1. Ga2RuOS2 [Pc]: r²SCAN+rVV10 volume 16.8 Å³ per atom
2. MgVCoPd5 [P4/mmm], double counting: fixed, bands: r2scan, kelvin: 600: r²SCAN+DMFT at 600 K with a fixed double counting, paramagnetic paramagnet's gap by DMFT 0.0 eV, paramagnet's largest lasting local moment along one axis by DMFT 0.72 μB